reaction of H₃O⁺(aq) with the SiCN model cluster Si(NH₂)₃-N(CH₃)SiH₃ that hydrolyzes the Si–N bond, microsolvated by 3 extra waters, 1 mol/L etchant, associative route, not the most favorable path found by ωB97M-V/C-PCM//B3LYP-D4 (remark: this method missed its lab check; ωB97M-V's Si-N barriers are far below those from measured etch rates) => Gibbs free energy barrier at 25 °C (largest rise from the reactants or any preceding minimum) 80.6 kJ mol⁻¹
the aqueous cleavage of the Si-O bond of Si(OH)3-OSiH3 (a cluster model of SiO2) by water (helped by NH3), 3 further explicit waters, etchant at 1 mol/L, associative path by ωB97M-V/SMD//B3LYP-D4 (remark: this method missed its lab check) => Gibbs free energy barrier at 25 °C (largest rise from the reactants or any preceding minimum) 62.6 kJ mol⁻¹, log10 of the pseudo-first-order Eyring rate constant per bond in s⁻¹ at 25 °C and 1 mol/L etchant 1.8, base-10 logarithm of the second-order rate constant per bond in L/(mol·s) from the Eyring equation at 25 °C and infinite dilution 1.8
H₃PO₄-mediated Si–N bond cleavage in the Si(NH₂)₃-NHSi(OH)₃ cluster model of SiN_x in water, associative pathway, 3 additional explicit waters, etchant concentration 1 mol/L by ωB97M-V/SMD//B3LYP-D4 (remark: this method missed its lab check; probably overstates the barrier, as another protonated group would leave first; ωB97M-V's Si-N barriers are far below those from measured etch rates) => Gibbs free energy barrier at 25 °C (largest rise from the reactants or any preceding minimum) 56.4 kJ mol⁻¹, log10 of the pseudo-first-order Eyring rate constant per bond in s⁻¹ at 25 °C and 1 mol/L etchant 2.9
Si-Si oxidation in the Si(OH)₃-SiH₃ silicon cluster model by H₂O₂(aq), 3 additional explicit water molecules, 1 M etchant, stepwise oxidation by r2SCAN-D4/SMD//B3LYP-D4 (remark: this method missed its lab check) => Gibbs free energy barrier at 25 °C (largest rise from the reactants or any preceding minimum) 57.4 kJ mol⁻¹, log10 of the pseudo-first-order Eyring rate constant per bond in s⁻¹ at 25 °C and 1 mol/L etchant 2.7